Calculated properties

BN (boron nitride) in F-43m, recoiling N atom, 184-atom simulation box at 0 K, 4 bonded B neighbours, impulse along [0.17 -1 0.01] at 48° to the direction towards one of them, N atom 3.6 Å forward along the recoil axis and 0.6 Å off it
functional: r2SCAN molecular dynamics
remark: not checked against measurements; from the kinematics of one head-on collision with a free atom
kinematic threshold energy Eth of incident Xe ions for any lasting lattice damage: 81.5 eV
threshold electron energy for any lasting knock-on damage: 157 keV